Calculated properties

formula & case & method & remark & Ga 2p3/2 binding energy shift relative to the substrate peak [eV] \\
\hline
bare β-Ga2O3(010) & surface Ga atom (bonded to 3 O, and to Cl of the adsorbate; level with the adsorbate-free surface's top heavy atom) beside intact adsorbed MoO2Cl2, coverage 0.73 per nm² & PBEsol ΔSCF on r2SCAN+rVV10 geometries & its lab check passed, but had no case like this; the surface is metastable, as it has a lower form; at best metastable, as a reacted form is lower & 0.08 \\